formula & space group & functional & result \\
\hline
Ti4AuSnN2 & P-6m2, hexagonal & r²SCAN & Ti 3d PDOS per atom integrated over occupied states 2.8; Ti 3d-band center vs. EF (occupied states) -2.69 eV; Au 5d PDOS per atom integrated over occupied states 9.6; Au 5d-band center vs. EF (occupied states) -4.86 eV; Sn 5s PDOS per atom integrated over occupied states 1.4; Sn 5s-band center vs. EF (occupied states) -8.25 eV \\
BaPd3Ag9 & C2/m, monoclinic & r²SCAN & Ba 5p PDOS per atom integrated over occupied states 6.0; Ba 5p-band center vs. EF (occupied states) -13.70 eV; Pd 4d PDOS per atom integrated over occupied states 9.6; Pd 4d-band center vs. EF (occupied states) -2.35 eV; Ag 4d PDOS per atom integrated over occupied states 9.9; Ag 4d-band center vs. EF (occupied states) -4.66 eV \\